Calculated properties

magnesium- and zirconium-codoped wurtzite AlN, with 16.7% and 16.7% of cation sites occupied, respectively, biaxially strained (-3%) (0001) film, single Al32Mg8Zr8N48 SQS, coherent polarization reversal through the layered hexagonal phase by r2SCAN+rVV10 (remark: not checked against measurements) → ΔEsw (switching barrier) 476.4 meV per formula unit, energy of the polarization-reversed state with respect to the starting state, for a fixed dopant arrangement -5.2 meV per formula unit, spontaneous polarisation along c, taken as half the switched charge 132.7 μC cm⁻²
Be-substituted wurtzite ZnO (8.33% cation-site substitution), (0001) film biaxially strained by +1%, one Zn44Be4O48 SQS, P reversal in 48 f.u., lowest path found, path unconstrained by r2SCAN (remark: not checked against measurements) → ΔEsw (switching barrier) 54.6 meV per formula unit